First-principles data

DFT-r2SCAN run on 2H-AlN, calcium–titanium defect pair (Ca_Al–Ti_Al), q = 0 (remark: such values missed their lab check) finished: defect-induced change in the 1s binding energy of one nitrogen atom 4.3 Å from the center of the defect (initial-state model, relative to the perfect crystal) = 0.41 eV
DFT-r2SCAN run on α-GaN, boron–zinc defect pair (B_Ga–Zn_Ga), q = -1 (remark: such values missed their lab check) finished: defect-induced change in the 1s binding energy of one nitrogen atom 1.0 Å from the center of the defect (initial-state model, relative to the perfect crystal) = -0.67 eV, ΔEB(N 1s) relative to the perfect crystal (initial state, mean of 2 atoms 2.3 Å from the defect centre) = -0.18 eV, ΔEB(N 1s) relative to the perfect crystal (initial state, mean of 2 atoms 2.6 Å from the defect centre) = -0.90 eV, defect-induced change in the 1s binding energy of one nitrogen atom 3.1 Å from the center of the defect (initial-state model, relative to the perfect crystal) = -0.15 eV, defect-induced change in the 1s binding energy of one nitrogen atom 3.4 Å from the center of the defect (initial-state model, relative to the perfect crystal) = -0.79 eV, defect-induced change in the 1s binding energy of one nitrogen atom 3.6 Å from the center of the defect (initial-state model, relative to the perfect crystal) = -0.47 eV
DFT-r2SCAN run on h-BN, oxygen–silicon defect pair (O_N–Si_B), 0 charge state, lattice parameters fixed at experimental values (remark: such values missed their lab check) finished: ΔEB(N 1s) relative to the perfect crystal (initial state, mean of 2 atoms 2.1 Å from the defect centre) = -0.68 eV, ΔEB(N 1s) relative to the perfect crystal (initial state, mean of 2 atoms 2.6 Å from the defect centre) = 0.45 eV, ΔEB(N 1s) relative to the perfect crystal (initial state, mean of 2 atoms 3.1 Å from the defect centre) = 0.42 eV
DFT-r2SCAN run on beta-Si3N4, hafnium–magnesium defect pair (Hf_Si–Mg_Si), q = 0 (remark: such values missed their lab check) finished: defect-induced change in the 1s binding energy of one nitrogen atom 1.2 Å from the center of the defect (initial-state model, relative to the perfect crystal) = -1.69 eV, defect-induced change in the 1s binding energy of one nitrogen atom 2.1 Å from the center of the defect (initial-state model, relative to the perfect crystal) = 2.45 eV, defect-induced change in the 1s binding energy of one nitrogen atom 2.2 Å from the center of the defect (initial-state model, relative to the perfect crystal) = 2.70 eV, defect-induced change in the 1s binding energy of one nitrogen atom 2.4 Å from the center of the defect (initial-state model, relative to the perfect crystal) = -1.65 eV, defect-induced change in the 1s binding energy of one nitrogen atom 2.5 Å from the center of the defect (initial-state model, relative to the perfect crystal) = -0.63 eV, defect-induced change in the 2p binding energy of one silicon atom 2.8 Å from the center of the defect (initial-state model, relative to the perfect crystal) = -0.85 eV